{"formula": "cubic ordered Cd0.75Zn0.25Te", "sg": "P-43m, cubic", "case": "point defect Nd_{Cd}", "xc": "HSE06", "remark": "4f levels left out", "transition level above valence band (+1/0) [eV]": 1.70, "transition level below conduction band (+1/0) [eV]": 0.01}
{"formula": "orthorhombic W2C(001) slab", "sg": "Pbcn, orthorhombic", "case": "terminated by half a plane of C, with W beneath", "xc": "r2SCAN", "surface energy [J/m2]": 3.3}
{"formula": "W3Al", "sg": "Pm-3n", "case": "(100) surface, ending in half a plane of W over W2Al", "xc": "r2SCAN", "work function [eV]": 4.5}
{"formula": "monoclinic ordered AgInTe1.5S0.5(110) slab", "sg": "C2, monoclinic", "case": "Te-terminated, with In beneath, from the bulk band edges", "xc": "HSE06", "ionization energy [eV]": 5.6}
{"formula": "tetragonal In4Sr", "sg": "I4/mmm, tetragonal", "case": "dilute Sn solute", "xc": "r2SCAN", "remark": "it replaces In", "heat of solution at saturation [eV]": 0.30, "change of volume [Å³ per solute atom]": 5.7}
{"formula": "Ba0.514Sn0.486Te", "sg": "Fm-3m, cubic", "case": "random alloy", "xc": "r2SCAN+rVV10", "volume [Å³/atom]": 38}
{"formula": "tetragonal Cu2LaSi2", "sg": "I4/mmm, tetragonal", "case": "point defect Va_{Cu}^{0}, copper chemical potential at its upper limit", "xc": "r2SCAN", "unrelaxed formation energy [eV]": 1.41, "change of net moment [μB]": 0.0}
{"formula": "orthorhombic AuBaSeF(110) slab", "sg": "Cmme, orthorhombic", "case": "terminated by half a plane of Au, with BaSeF beneath, from the bulk band edges", "xc": "r2SCAN", "ionization energy [eV]": 4.2}